Calculated properties

(111) SrTiO3/CaZrO3 perovskite SL, 1 and 1 cation planes in turn, stress-free, space group Pc, pseudocubic axes a ≤ b ≤ c, single domain at 0 K and fixed strain / LDA (remark: the same calculation in r2SCAN+rVV10 missed its lab check; the cell is polar, so this may be a frozen ferroelectric's response; omits the quantum motion that keeps real SrTiO3 non-polar) / avg. static dielectric constant κ 51.2 / static permittivity ε⊥ perpendicular to the layers 50.1 / static dielectric tensor component εaa 55.2 / static dielectric constant along b 49.2 / static εr along c 49.2
baddeleyite-type (P21/c) ZrO2 with Si substituting 3.12% of the cations and uncompensated vacancies on 1.56% of the O sites, 0 GPa, Zr31SiO63 quasirandom supercell, single configuration / r²SCAN+rVV10 (remark: not checked against measurements) / one third of the trace of the static dielectric tensor at fixed strain 19.2 / mean optical dielectric constant 5.01 / minimum principal static dielectric constant (clamped, constant strain) 15.9 / intermediate principal static κ at fixed strain 19.8 / highest principal static k value at fixed strain 21.8
rutile TiO2 with 1 Ti replaced by Mg and 2 by Ta in a supercell of 8 formula units, clamped single-domain crystal at 0 K, lowest-energy atomic arrangement found, optimized at zero stress, space group Imm2, referred to ideal rutile axes a ≤ b / r²SCAN+rVV10 with PBEsol's Born charges and ε∞ (remark: this method missed its lab check; functionals disagree on how polar it is; the cell is polar, so this may be a frozen ferroelectric's response; undoped rutile TiO2 comes out much too soft) / avg. static dielectric constant κ 135 / static dielectric tensor component εaa 129 / static dielectric constant along b 129 / static εr along c 148
polar orthorhombic (Pca21) ZrO2 with Si on 6.25% of the cation sites and Ce on 6.25% of the cation sites, 0 GPa, Zr28Si2Ce2O64 quasirandom supercell, single configuration / LDA / one third of the trace of the static dielectric tensor at fixed strain 26.6 / clamped static relative permittivity along a (long axis) 22.4 / strain-clamped static dielectric constant εbb 27.7 / clamped static relative permittivity along the polar axis c 29.8
lutetium-doped HfO2 in the polar Pca2_1 phase, Lu on 18.8% of cation sites with compensating V_O on 4.69% of O sites, 0 GPa, Hf26Lu6O61 quasirandom supercell, single configuration / r2SCAN (remark: the polar phase is strongly distorted; a more distorted form of the stress-free polar phase is lower) / one third of the trace of the static dielectric tensor at fixed strain 23.6 / clamped static relative permittivity along a (long axis) 20.2 / strain-clamped static dielectric constant εbb 24.0 / clamped static relative permittivity along the polar axis c 26.5
monoclinic (P21/c) HfO2 with Sc on 12.5% of the cation sites and compensating vacancies on 3.12% of the O sites, clamped to the polar phase's (111) plane at +2% biaxial strain, in its own lowest orientation, one quasi-random Hf28Sc4O62 cell / r2SCAN (remark: not checked against measurements) / one third of the trace of the static dielectric tensor at fixed strain 18.3 / out-of-plane static dielectric constant (constant strain, long axis ~55° and twofold axis ~55° from the film normal, normal inside the obtuse angle) 19.6 / mean optical dielectric constant 4.60 / minimum principal static dielectric constant (clamped, constant strain) 15.5 / intermediate principal static κ at fixed strain 19.7 / highest principal static k value at fixed strain 19.7
perovskite phase of BaSnO3, (001) thin film, 0% in-plane biaxial strain, I4/mcm, pseudocubic setting with a ≤ b, single domain, clamped cell, 0 K / PBEsol (remark: not checked against measurements; its symmetry isn't settled; the gap is narrow, which makes responses unsure) / avg. static dielectric constant κ 21.5 / static dielectric constant εs normal to the film plane 21.7 / static dielectric tensor component εaa 21.0 / static dielectric constant along b 21.8 / static εr along c 21.7
tetragonal (P42/nmc) HfO2 with La on 6.25% of the cation sites and compensating vacancies on 1.56% of the O sites, clamped to the polar phase's (111) plane at 0% biaxial strain, in its own lowest orientation, one quasi-random Hf30La2O63 cell / r2SCAN (remark: the same calculation in r2SCAN+rVV10 missed its lab check; the tetragonal cell is distorted, and is tetragonal only on average) / one third of the trace of the static dielectric tensor at fixed strain 32.9 / clamped out-of-plane static dielectric constant, with the fourfold axis tilted about 55° from the normal 33.9 / minimum principal static dielectric constant (clamped, constant strain) 23.7 / intermediate principal static κ at fixed strain 31.2 / highest principal static k value at fixed strain 43.7
P21/c monoclinic phase of Hf0.5Zr0.5O2 with Mg dopants at 3.12% of cation sites and charge-neutralizing O vacancies at 1.56% of sites, epitaxial constraint: polar phase (001), biaxial strain -1%, orientation of lowest energy for this phase, 1 SQS, Zr16Hf15MgO63 / PBEsol (remark: not checked against measurements) / one third of the trace of the static dielectric tensor at fixed strain 18.6 / static εzz at fixed strain, z along the film normal, the long axis along z and the twofold axis normal to z 15.8 / mean optical dielectric constant 5.08 / minimum principal static dielectric constant (clamped, constant strain) 15.5 / intermediate principal static κ at fixed strain 19.7 / highest principal static k value at fixed strain 20.6
tetragonal (P42/nmc) ZrO2 with Al on 6.25% of the cation sites and Ta on 6.25% of the cation sites, stress-free, one quasi-random Zr28Al2Ta2O64 cell / HSE06 (remark: the same calculation in r2SCAN+rVV10 missed its lab check; the tetragonal cell is distorted, and is tetragonal only on average; the cell is held, and may deform if free; functionals disagree widely) / one third of the trace of the static dielectric tensor at fixed strain 27.9 / minimum principal static dielectric constant (clamped, constant strain) 17.6 / intermediate principal static κ at fixed strain 31.2 / highest principal static k value at fixed strain 34.7
P21/c monoclinic phase of ZrO2 with B dopants at 12.5% of cation sites and charge-neutralizing O vacancies at 3.12% of sites, 0 GPa, Zr28B4O62 quasirandom supercell, single configuration / r²SCAN+rVV10 / one third of the trace of the static dielectric tensor at fixed strain 17.4 / minimum principal static dielectric constant (clamped, constant strain) 15.2 / intermediate principal static κ at fixed strain 17.9 / highest principal static k value at fixed strain 19.0
polar orthorhombic (Pca21) Hf0.5Zr0.5O2 with Y on 12.5% of the cation sites and Ta on 12.5% of the cation sites, stress-free, one quasi-random Hf12Zr12Y4Ta4O64 cell / LDA / one third of the trace of the static dielectric tensor at fixed strain 23.7 / clamped static relative permittivity along a (long axis) 21.0 / strain-clamped static dielectric constant εbb 26.2 / clamped static relative permittivity along the polar axis c 24.0
P21/c monoclinic phase of ZrO2 with Be dopants at 3.12% of cation sites and charge-neutralizing O vacancies at 1.56% of sites, epitaxial constraint: polar phase (001), biaxial strain -2%, orientation of lowest energy for this phase, 1 SQS, Zr31BeO63 / r2SCAN (remark: not checked against measurements) / one third of the trace of the static dielectric tensor at fixed strain 18.9 / static εzz at fixed strain, z along the film normal, the long axis along z and the twofold axis normal to z 16.1 / mean optical dielectric constant 4.79 / minimum principal static dielectric constant (clamped, constant strain) 15.8 / intermediate principal static κ at fixed strain 20.3 / highest principal static k value at fixed strain 20.6
polar orthorhombic Hf0.5Zr0.5O2 (space group 29) with a cation-site Te fraction of 3.12%, 0 GPa, Zr16Hf15TeO64 quasirandom supercell, single configuration / r²SCAN+rVV10 / one third of the trace of the static dielectric tensor at fixed strain 23.7 / clamped static relative permittivity along a (long axis) 21.4 / strain-clamped static dielectric constant εbb 25.6 / clamped static relative permittivity along the polar axis c 24.0
rutile TiO2 with 1 Ti replaced by Be and 1 by W in a supercell of 8 formula units, most stable of the configurations considered, sp. gr. P1, a ≤ b (ideal rutile axes), single domain at 0 K, cell fixed at its stress-free shape and volume / PBEsol (remark: the same calculation in r2SCAN+rVV10 missed its lab check; the rutile cell is partly reconstructed; the cell is polar, so this may be a frozen ferroelectric's response; undoped rutile TiO2 comes out much too soft) / avg. static dielectric constant κ 61.5 / static dielectric tensor component εaa 63.8 / static dielectric constant along b 72.8 / static εr along c 48.0
TiO2 in the rutile structure with Y on 1 of the Ti sites and Cl on 1 of the O sites in 8 formula units, most stable configuration found, fully relaxed cell, monoclinic Cm, parent rutile axes with a ≤ b, monodomain, constant strain, T = 0 K / r²SCAN+rVV10 with PBEsol's Born charges and ε∞ (remark: this method missed its lab check; a very soft mode makes the permittivity uncertain along one axis; the cell is polar, so this may be a frozen ferroelectric's response; its symmetry isn't settled; undoped rutile TiO2 comes out much too soft) / avg. static dielectric constant κ 76.7 / static dielectric tensor component εaa 93.5 / static dielectric constant along b 94.2 / static εr along c 42.4
rutile TiO2 with 1 Si for Ti in 8 formula units, (110) film at 0% biaxial strain, space group C2/m, the ideal rutile cell's axes a ≤ b, single domain at 0 K and fixed strain / r²SCAN+rVV10 with PBEsol's Born charges and ε∞ (remark: this method missed its lab check; for one orientation of the dopants; undoped rutile TiO2 comes out much too soft) / avg. static dielectric constant κ 96.2 / static dielectric constant εs normal to the film plane 78.2 / static dielectric tensor component εaa 85.0 / static dielectric constant along b 85.0 / static εr along c 118
Si:HfO2, tetragonal P42/nmc, 6.25% cation-site substitution, dopants ordered into adjacent cation planes in turn perpendicular to the polar-phase b axis, relaxed lattice, Hf30Si2O64 simulation cell / r2SCAN (remark: the same calculation in r2SCAN+rVV10 missed its lab check; the tetragonal cell is distorted, and is tetragonal only on average; functionals disagree widely; the atoms moved further after the cell was relaxed, which leaves some stress) / one third of the trace of the static dielectric tensor at fixed strain 38.4 / minimum principal static dielectric constant (clamped, constant strain) 18.8 / intermediate principal static κ at fixed strain 44.1 / highest principal static k value at fixed strain 52.3
tetragonal (P42/nmc) ZrO2:Ga,F with Ga at a cation-site fraction of 12.5% and F at an anion-site fraction of 6.25%, 0 GPa, Zr28Ga4O60F4 quasirandom supercell, single configuration / HSE06 (remark: the same calculation in r2SCAN+rVV10 missed its lab check; the tetragonal cell is distorted, and is tetragonal only on average) / one third of the trace of the static dielectric tensor at fixed strain 31.7 / minimum principal static dielectric constant (clamped, constant strain) 18.1 / intermediate principal static κ at fixed strain 36.8 / highest principal static k value at fixed strain 40.2
tetragonal (P42/nmc) HfO2 with Ge on 25% of the cation sites, stress-free, one quasi-random Hf24Ge8O64 cell / LDA (remark: the same calculation in r2SCAN+rVV10 missed its lab check; the tetragonal cell is distorted, and is tetragonal only on average; the cell is held, and may deform if free) / one third of the trace of the static dielectric tensor at fixed strain 38.3 / minimum principal static dielectric constant (clamped, constant strain) 19.5 / intermediate principal static κ at fixed strain 30.9 / highest principal static k value at fixed strain 64.4
perovskite SrZrO3:Ca (2 Ca_Sr per 8 f.u.), one SQS supercell relaxed to zero stress, P21/m symmetry, apc ≤ bpc ≤ cpc, monodomain, fixed-strain response at T = 0 K / PBEsol (remark: the same calculation in r2SCAN+rVV10 missed its lab check) / avg. static dielectric constant κ 38.1 / static dielectric tensor component εaa 43.3 / static dielectric constant along b 38.8 / static εr along c 32.2
polar orthorhombic (Pca21) HfO2 with La on 3.12% of the cation sites and Ta on 3.12% of the cation sites, 0 GPa, Hf30LaTaO64 quasirandom supercell, single configuration / PBEsol / one third of the trace of the static dielectric tensor at fixed strain 23.2 / clamped static relative permittivity along a (long axis) 20.7 / strain-clamped static dielectric constant εbb 25.8 / clamped static relative permittivity along the polar axis c 23.2
monoclinic (P21/c) ZrO2 with Al on 3.12% of the cation sites and Ta on 3.12% of the cation sites, stress-free, one quasi-random Zr30AlTaO64 cell / r²SCAN+rVV10 / one third of the trace of the static dielectric tensor at fixed strain 20.0 / minimum principal static dielectric constant (clamped, constant strain) 16.3 / intermediate principal static κ at fixed strain 21.0 / highest principal static k value at fixed strain 22.6
tetragonal (P42/nmc) HfO2 with Al on 12.5% of the cation sites, Ge on 6.25% of the cation sites and compensating vacancies on 3.12% of the O sites, stress-free, one quasi-random Hf26Al4Ge2O62 cell / r2SCAN (remark: the same calculation in r2SCAN+rVV10 missed its lab check; the tetragonal cell is distorted, and is tetragonal only on average) / one third of the trace of the static dielectric tensor at fixed strain 22.7 / minimum principal static dielectric constant (clamped, constant strain) 18.6 / intermediate principal static κ at fixed strain 23.0 / highest principal static k value at fixed strain 26.4
Ruddlesden-Popper Ba2HfO4, (001) film at 0% biaxial strain, space group I4/mmm, the ideal Ruddlesden-Popper cell's axes a ≤ b, single domain at 0 K and fixed strain / r²SCAN+rVV10 with PBEsol's Born charges and ε∞ (remark: not checked against measurements) / avg. static dielectric constant κ 27.0 / static dielectric constant εs normal to the film plane 18.1 / static dielectric tensor component εaa 31.4 / static dielectric constant along b 31.4 / static εr along c 18.1
tetragonal (P42/nmc) Hf0.75Zr0.25O2 with uncompensated vacancies on 3.12% of the O sites, stress-free, one quasi-random Hf24Zr8O62 cell / PBEsol (remark: the same calculation in r2SCAN+rVV10 missed its lab check; functionals disagree widely) / one third of the trace of the static dielectric tensor at fixed strain 74.9 / minimum principal static dielectric constant (clamped, constant strain) 18.9 / intermediate principal static κ at fixed strain 101.6 / highest principal static k value at fixed strain 104.2
perovskite SrTiO3:Ca (4 Ca_Sr per 8 f.u.), one quasi-random cell, (001) film clamped to the lattice of SrRuO3, space group Pm, pseudocubic axes a ≤ b, single domain at 0 K and fixed strain / r²SCAN+rVV10 with PBEsol's Born charges and ε∞ (remark: this method missed its lab check; the perovskite cell's tilts and polarity may come from its cation order; for one orientation of the dopants; the cell is polar, so this may be a frozen ferroelectric's response; omits the quantum motion that keeps real SrTiO3 non-polar) / avg. static dielectric constant κ 102 / static dielectric constant εs normal to the film plane 92.8 / static dielectric tensor component εaa 39.1 / static dielectric constant along b 175 / static εr along c 92.8
HfO2:La,Nb (12.5 and 12.5 cat%, respectively) in the monoclinic P21/c phase, 0 GPa, Hf24La4Nb4O64 quasirandom supercell, single configuration / r2SCAN / one third of the trace of the static dielectric tensor at fixed strain 22.2 / minimum principal static dielectric constant (clamped, constant strain) 17.4 / intermediate principal static κ at fixed strain 22.5 / highest principal static k value at fixed strain 26.8
tetragonal polymorph of Hf0.5Zr0.5O2 (P42/nmc), epitaxial constraint: polar phase (011), biaxial strain -3%, orientation of lowest energy for this phase, 1 SQS, Hf16Zr16O64 / r²SCAN+rVV10 (remark: this method missed its lab check; the tetragonal cell is distorted, and is tetragonal only on average) / one third of the trace of the static dielectric tensor at fixed strain 18.7 / clamped out-of-plane static dielectric constant, with the fourfold axis tilted about 45° from the normal 14.9 / minimum principal static dielectric constant (clamped, constant strain) 13.8 / intermediate principal static κ at fixed strain 20.2 / highest principal static k value at fixed strain 22.1
polar orthorhombic (Pca21) ZrO2 with 12.5% Ge on the cation sites, the dopants filling adjacent cation planes in turn, normal to the a axis, relaxed lattice, Zr28Ge4O64 simulation cell / r²SCAN+rVV10 / one third of the trace of the static dielectric tensor at fixed strain 24.9 / clamped static relative permittivity along a (long axis) 20.2 / strain-clamped static dielectric constant εbb 25.8 / clamped static relative permittivity along the polar axis c 28.6
HfO2 in the tetragonal P42/nmc structure with Al replacing 6.25% of the cations, charge-balanced by vacancies on 1.56% of the O sites, epitaxial constraint: polar phase (111), biaxial strain +1%, orientation of lowest energy for this phase, 1 SQS, Hf30Al2O63 / r2SCAN (remark: the same calculation in r2SCAN+rVV10 missed its lab check; the tetragonal cell is distorted, and is tetragonal only on average) / one third of the trace of the static dielectric tensor at fixed strain 32.3 / clamped out-of-plane static dielectric constant, with the fourfold axis tilted about 55° from the normal 30.9 / minimum principal static dielectric constant (clamped, constant strain) 20.0 / intermediate principal static κ at fixed strain 35.6 / highest principal static k value at fixed strain 41.5
HfO2 in the tetragonal P42/nmc structure with Ca replacing 6.25% of the cations, charge-balanced by vacancies on 3.12% of the O sites, 0 GPa, Hf30Ca2O62 quasirandom supercell, single configuration / r²SCAN+rVV10 (remark: this method missed its lab check; the tetragonal cell is distorted, and is tetragonal only on average) / one third of the trace of the static dielectric tensor at fixed strain 27.8 / minimum principal static dielectric constant (clamped, constant strain) 25.7 / intermediate principal static κ at fixed strain 26.0 / highest principal static k value at fixed strain 31.7